Simulation summary

LAK gives Co_Ni in β-nickel diarsenide (1 in 8) a density of states within about 0.4 eV of the Fermi level of 0.275 states/eV per atom.
DFT (LDA) predicts that monoclinic TiMoTe4 (space group C2/m) has a density of states within about 0.4 eV of the Fermi level of 0.733 states/eV per atom.
WC gives Pb_Pt (next to 6 Cu and 6 Pt) in monoclinic Pt5Cu3Al2 (space group C2/m) (1 in 15) a density of states within about 0.4 eV of the Fermi level of 0.480 states/eV per atom.
DFT (LDA) predicts that O substituting for N in rock-salt HfN (space group Fm-3m) (1 in 27) has a density of states within about 0.4 eV of the Fermi level of 0.284 states/eV per atom.
DFT-PBE gives Al (space group Fm-3m) a density of states within about 0.4 eV of the Fermi level of 0.422 states/eV per atom.
DFT-PBEsol predicts that neutral Vac_V in orthorhombic VNbO4 (space group Imm2) (24-atom cell) has a density of states within about 0.4 eV of the Fermi level of 0.309 states/eV per atom, a spin polarisation near the Fermi level of 70.50 %, a net spin moment of the cell of 2.979 μB and a largest spin moment on one atom of 0.766 μB.
WC gives Sb_Ta (site 4 of 4) in tetragonal Ta8N5 (space group P4/mmm) (12.5% Sb) a density of states within about 0.4 eV of the Fermi level of 0.471 states/eV per atom.
rev-vdW-DF2 gives monoclinic SnC2Si9 (space group Cm) a density of states within about 0.4 eV of the Fermi level of 0.264 states/eV per atom.
DFT (LDA) predicts that orthorhombic Nb2SnWS4Se4 (space group Pmm2) has a density of states within about 0.4 eV of the Fermi level of 0.457 states/eV per atom.
revTPSS predicts that neutral N_i in tetragonal Ti5Te4 (space group I4/m) (27-atom cell) has a density of states within about 0.4 eV of the Fermi level of 0.699 states/eV per atom.
DFT (LDA) predicts that neutral V_Ta (4-fold site) in orthorhombic pentatantalum trisilicide (space group Fmmm) (32-atom cell) has a density of states within about 0.4 eV of the Fermi level of 0.376 states/eV per atom.
DFT-PBEsol gives orthorhombic Hf2Zr2TiN5 (space group Immm) a density of states within about 0.4 eV of the Fermi level of 0.343 states/eV per atom.
WC gives neutral O_i in trigonal SnSi2Ge3 (space group P3m1) (24-atom cell) a density of states within about 0.4 eV of the Fermi level of 0.067 states/eV per atom.
DFT-PBE gives orthorhombic Ti2CN (space group Pmmm) a density of states within about 0.4 eV of the Fermi level of 0.316 states/eV per atom.
DFT-PBE gives O_C (site 3 of 3) in monoclinic Nb6C5 (20% O) a density of states within about 0.4 eV of the Fermi level of 0.451 states/eV per atom.
DFT (LDA) predicts that neutral Ge_Si (site 2 of 3) in rhombohedral GeSi7 (space group R3) (32-atom cell) has a density of states within about 0.4 eV of the Fermi level of 0.129 states/eV per atom.
DFT-PBEsol predicts that Zn_Mn in cubic MgMn (space group Pm-3m) (1 in 16) has a density of states within about 0.4 eV of the Fermi level of 0.857 states/eV per atom, a spin polarisation near the Fermi level of -5.31 %, a net spin moment of the cell of 4.633 μB and a largest spin moment on one atom of 3.457 μB.
DFT-PBEsol predicts that neutral V_Ti in tetragonal TiIrO4 (space group P-421m) (24-atom cell) has a density of states within about 0.4 eV of the Fermi level of 0.551 states/eV per atom.
DFT-PBEsol predicts that Ag2InSn (space group P4/mmm) (remark: doubtful) has a density of states within about 0.4 eV of the Fermi level of 0.330 states/eV per atom.
PBE+D3(BJ) predicts that rhombohedral Cu2Al3 (space group R-3m) has a density of states within about 0.4 eV of the Fermi level of 0.325 states/eV per atom.
DFT-PBE predicts that Ni_Co (site 2 of 2) in hexagonal TaWCo6 (space group P-6m2) (8.33% Ni) has a density of states within about 0.4 eV of the Fermi level of 0.841 states/eV per atom, a spin polarisation near the Fermi level of -16.59 %, a net spin moment of the cell of 4.137 μB and a largest spin moment on one atom of 0.497 μB.
DFT (LDA) gives Bi_Se (site 3 of 4) in orthorhombic TaNbW2Se8 (space group Pmm2) (1 in 16) a density of states within about 0.4 eV of the Fermi level of 0.331 states/eV per atom.
DFT-PBEsol predicts that Al4Sb3N (space group P-43m) (remark: doubtful) has a density of states within about 0.4 eV of the Fermi level of 0.320 states/eV per atom.
DFT (LDA) predicts that HfZrV2Te8 (space group P2/m) has a density of states within about 0.4 eV of the Fermi level of 0.686 states/eV per atom, a largest spin moment on one atom of 0.002 μB and a spin polarisation near the Fermi level of 42.56 %.
DFT-PBEsol gives trigonal PtCu5 (space group P-3m1) a density of states within about 0.4 eV of the Fermi level of 0.328 states/eV per atom.
DFT-PBE predicts that tungsten has a density of states within about 0.4 eV of the Fermi level of 0.478 states/eV per atom.
DFT-PBE gives Al_In in Heusler LuCu2In (1 in 8) (remark: doubtful) a density of states within about 0.4 eV of the Fermi level of 0.337 states/eV per atom.
DFT (LDA) predicts that Cu_Ni in B20 nickel monosilicide (25% Cu) has a density of states within about 0.4 eV of the Fermi level of 0.426 states/eV per atom.
r²SCAN+D3(BJ) predicts that NbWMo2S8 (space group P-6m2) has a density of states within about 0.4 eV of the Fermi level of 0.185 states/eV per atom.
rev-vdW-DF2 predicts that F_S in hexagonal NbWS2Se2 (space group P-6m2) (1 in 8) has a density of states within about 0.4 eV of the Fermi level of 0.332 states/eV per atom.
DFT-r2SCAN predicts that MgCuAg (space group Imma) has a density of states within about 0.4 eV of the Fermi level of 0.362 states/eV per atom.
DFT-r2SCAN predicts that Mo substituting for V in TiVSi4 (space group P21/m) (1 in 4) has a density of states within about 0.4 eV of the Fermi level of 0.442 states/eV per atom.